First-principles data

formula & symmetry & case & method & remark & result \\
\hline
Pt$_{5}$CuP & P4/mmm, No. 123 & - & PET-MAD-S 1.6 (machine-learned potential) & - & G$_{Hill}$ 75.20 GPa; E$_{VRH}$ 201.4 GPa; elastic constant C$_{11}$ 292.6 GPa; elastic constant C$_{12}$ 186.3 GPa; elastic constant C$_{13}$ 151.6 GPa; elastic constant C$_{33}$ 316.1 GPa \\
Fe$_{3}$Co$_{2}$Pt & P$\bar{3}$m1, No. 164 & - & AM05 & - & average DOS within approximately ±0.2 eV of the Fermi level 1.171 states/eV per atom; spin polarization around the Fermi energy -73.41 %; maximum local spin moment 2.875 μ_B \\
B2 RuGa & - & - & optB88-vdW & - & average DOS within approximately ±0.2 eV of the Fermi level 0.959 states/eV per atom; mean Fermi speed 4.599 10⁵ m/s \\
GaSe2 & P1 & - & PBEsol & doubtful: this method may have relaxed the cell to another structure than the given one & calculated direct band gap 0.726 eV \\
C$_{6}$H$_{10}$Br$_{2}$HgN$_{2}$S$_{4}$ & P$\bar{1}$, No. 2 & under an applied pressure of 3 GPa & DD-PBE0 & - & calculated direct band gap 4.719 eV \\
Hf$_{3}$Si$_{5}$Ge & C2, No. 5 & using the Ti$_{3}$Si$_{5}$Ge cell parameters & PET-MAD-S 1.6 (machine-learned potential) & - & G$_{Hill}$ 122.0 GPa; E$_{VRH}$ 307.3 GPa; polycrystalline Poisson's ratio ν (Hill average) 0.259; polycrystalline longitudinal sound velocity 6.205 km s⁻¹; transverse wave speed c$_{T}$ in a polycrystalline solid 3.537 km s⁻¹; Debye temperature (elastic) 483.8 K \\
SrNi$_{3}$O$_{4}$ & Pm$\bar{3}$n, No. 223 & - & CHGNet 0.3.0 (machine-learned potential) & - & bulk elastic modulus 135 GPa \\
Zr$_{3}$O & P6$_{3}$22, No. 182 & under an applied pressure of 15 GPa & PBEsol & - & average DOS within approximately ±0.2 eV of the Fermi level 0.609 states/eV per atom \\
B$_{3}$P$_{2}$As & Pmm2, No. 25 & - & PBEsol & - & atomic volume 12.2 Å3/atom \\
HfMnRhGe & F$\bar{4}$3m, No. 216 & - & LDA & - & G$_{Hill}$ 88.96 GPa; E$_{VRH}$ 235.8 GPa; elastic constant C$_{11}$ 365.0 GPa; elastic constant C$_{12}$ 155.6 GPa; elastic constant C$_{44}$ 79.78 GPa; polycrystalline Poisson's ratio ν (Hill average) 0.326 \\
Z phase (NbCrN) & - & biaxially strained by +1.6% in the (100) plane, cell otherwise fixed & SOGGA & - & average DOS within approximately ±0.2 eV of the Fermi level 0.382 states/eV per atom; E$_{strain}$ 11.39 meV atom⁻¹; average in-plane stress (tensile positive) 10.48 GPa \\
ordered GaTe$_{0.5}$Se$_{0.5}$ & P$\bar{6}$m2, No. 187 & P$\bar{6}$m2-ordered, unlike-pair fraction 0% & MACE-MPA-0+D3(BJ) (machine-learned potential) & - & formation energy per atom -0.44 eV per atom \\
HfZrNbSb & I4/mmm, No. 139 & - & SevenNet-l3i5 (machine-learned potential) & - & G$_{Hill}$ 14.47 GPa; E$_{VRH}$ 41.66 GPa; elastic constant C$_{11}$ 145.2 GPa; elastic constant C$_{12}$ 105.8 GPa; elastic constant C$_{13}$ 98.75 GPa; elastic constant C$_{33}$ 134.3 GPa \\
BaPdRuGe$_{2}$ & I$\bar{4}$m2, No. 119 & using the CaPdRuGe$_{2}$ cell parameters & r2SCAN & - & average DOS within approximately ±0.2 eV of the Fermi level 0.423 states/eV per atom \\
VTi$_{2}$Si$_{3}$C$_{6}$ & P3m1, No. 156 & +2% uniaxial strain parallel to [11$\bar{2}$0] & r2SCAN & - & reflectance at 589 nm 36.00 %; refractive index n (λ = 589 nm) 3.850; extinction coefficient k at 589 nm 0.735; refractive index n (λ = 193 nm) 1.752; extinction coefficient k at 193 nm 1.829 \\
B20 RuGe & P2$_{1}$3, No. 198 & -0.75% uniaxial strain parallel to [001] & PBEsol & - & E$_{strain}$ 0.470 meV atom⁻¹; stress along the uniaxial loading direction (positive for tension) -1.216 GPa \\
dicobalt triselenide (Co$_{2}$Se$_{3}$) & P2$_{1}$/m, No. 11 & +1% uniaxial strain parallel to [001] & r2SCAN & - & a 6.127 Å; b-axis length 3.487 Å; length of lattice vector c 8.364 Å; mass per unit volume 6.776 g/cc; average distance from each atom to its closest neighbor 2.348 Å; distance from cobalt to the closest atom in its first coordination shell 2.324 Å \\
carbon diselenide (CSe$_{2}$) & Cmce, No. 64 & under an applied pressure of 1.5 GPa & HSE06 & - & calculated VBM–CBM gap 2.14 eV \\
Cs2CaClI3 & Immm & - & r²SCAN0 & - & calculated VBM–CBM gap 6.14 eV \\
Li2SnO3 & Cmc21 & - & r2SCAN & - & atomic volume 11.9 Å3/atom \\
Ni5GaP & P4/mmm & - & r2SCAN & - & bulk elastic modulus 207 GPa \\
Ba$_{2}$LaTaO$_{6}$ & P2$_{1}$/c, No. 14 & shear strain of +4.5% between the [001] and [010] directions & MACE-MPA-0 (machine-learned potential) & - & E$_{strain}$ 3.855 meV atom⁻¹; τ 1.799 GPa \\
Cr$_{5}$Co$_{3}$ & Cmmm, No. 65 & - & PBEsol & without LO-TO splitting & ω$_{max}$(Γ) 338 1/cm \\
Ag3BrI2 & Imm2 & - & PBEsol & - & a 4.504 Å; b-axis length 13.49 Å; length of lattice vector c 6.304 Å; mass per unit volume 5.699 g/cc; average distance from each atom to its closest neighbor 2.716 Å \\